With DFT-r2SCAN, we obtain for Au1 Mn1 Pd14 [No. 123] a density of states within about 0.4 eV of the Fermi level of 1.181 states/eV per atom, a spin polarisation near the Fermi level of -22.22 % and a largest spin moment on one atom of 4.322 μB. With optPBE-vdW, we obtain for the (0001) surface of BaMg3 [P63/mmc] (8.0 Å film) a work function of 2.7 eV.